First-principles data

1. WSTe [R3m], freestanding sheet, 1 layer thick: HSE06+D3 ⟨dNN⟩ 2.508 Å, thickness between the outermost atoms 3.366 Å, a-axis lattice constant 3.316 Å
2. intermetallic CoPd3(100) slab [I4/mmm], 3.8 Å thick layer: DFT-PBEsol ⟨dNN⟩ 2.511 Å, distance between the top and bottom atomic planes of the slab 2.417 Å, smallest interatomic separation 2.477 Å
3. intermetallic Sr2CaAu(010) slab [Pnma], 5.2 Å thick layer: DFT-r2SCAN ⟨dNN⟩ 3.099 Å, distance between the top and bottom atomic planes of the slab 3.744 Å, smallest interatomic separation 3.072 Å
4. intermetallic AgCuZn2(100) slab [I-4m2], 3.7 Å thick layer: DFT-r2SCAN ⟨dNN⟩ 2.551 Å, distance between the top and bottom atomic planes of the slab 2.272 Å, smallest interatomic separation 2.453 Å
5. Heusler TiNi2Ga(110) slab, 6.2 Å thick layer: DFT-r2SCAN ⟨dNN⟩ 2.451 Å, distance between the top and bottom atomic planes of the slab 4.190 Å, smallest interatomic separation 2.407 Å
6. CuInS2 (copper indium sulfide) [Pna21], (010)-oriented surface, 15.5 Å thick layer: DFT-HSE06 ⟨dNN⟩ 2.346 Å, distance between the top and bottom atomic planes of the slab 14.20 Å, smallest interatomic separation 2.235 Å
7. intermetallic Mg2Sn5(100) slab [P4/mbm], 5.2 Å thick layer: DFT-PBEsol ⟨dNN⟩ 2.902 Å, distance between the top and bottom atomic planes of the slab 4.915 Å, smallest interatomic separation 2.885 Å
8. Zr2CoS4 (zirconium cobalt sulfide) [Cm], (010)-oriented surface, 5.4 Å thick layer: DFT-PBEsol ⟨dNN⟩ 2.283 Å, distance between the top and bottom atomic planes of the slab 4.125 Å, smallest interatomic separation 2.147 Å
9. Y2GaSi2, (100) film, about 8 Å thick (on the ordered crystal's own axes), with La for the outermost Y: DFT-PBEsol ⟨dNN⟩ 2.659 Å, thickness between the outermost atoms 6.517 Å, distance from a substituted site to the nearest host atom in the film 2.956 Å
10. intermetallic InAu2SnBi(001) slab [C2/m], 8.1 Å thick layer: DFT-r2SCAN ⟨dNN⟩ 2.804 Å, distance between the top and bottom atomic planes of the slab 5.742 Å, smallest interatomic separation 2.757 Å
11. BaIrSbO6(11-20) slab [P312], 10.6 Å thick layer: DFT-r2SCAN ⟨dNN⟩ 1.981 Å, distance between the top and bottom atomic planes of the slab 10.68 Å, smallest interatomic separation 1.716 Å
12. intermetallic BaScAu(101) slab [P4/nmm], 12.1 Å thick layer: DFT-r2SCAN ⟨dNN⟩ 2.921 Å, distance between the top and bottom atomic planes of the slab 11.07 Å, smallest interatomic separation 2.611 Å
13. intermetallic Ca3Ag2Zn(100) slab [Cmmm], 10.2 Å thick layer: DFT-PBEsol ⟨dNN⟩ 3.016 Å, distance between the top and bottom atomic planes of the slab 7.956 Å, smallest interatomic separation 2.982 Å
14. Ta4AlGe [I422], (100) surface, 9.4 Å film: DFT-r2SCAN ⟨dNN⟩ 2.609 Å, distance between the top and bottom atomic planes of the slab 7.373 Å, smallest interatomic separation 2.556 Å
15. intermetallic TaIrAl(10-10) slab [P-62m], 19.3 Å thick layer: DFT-r2SCAN ⟨dNN⟩ 2.626 Å, distance between the top and bottom atomic planes of the slab 17.41 Å, smallest interatomic separation 2.500 Å
16. orthorhombic MnCoGe(001) slab, 3.5 Å thick layer: DFT-PBEsol ⟨dNN⟩ 2.369 Å, distance between the top and bottom atomic planes of the slab 2.497 Å, smallest interatomic separation 2.303 Å